{"formula": "La2NiO4", "sg": "Immm", "xc": "r2SCAN+U", "largest atomic moment [μB]": 1.60, "magnetisation [T]": 0.00, "lead of parallel spins over the best other order [meV per magnetic atom]": -122, "lab value": "La2NiO4 (phase not stated): ordered moment 1.68 μB (for Ni, neutron diffraction)"}
{"formula": "TaTc", "sg": "Pm-3m", "xc": "r2SCAN meta-GGA", "bulk modulus [GPa]": 274}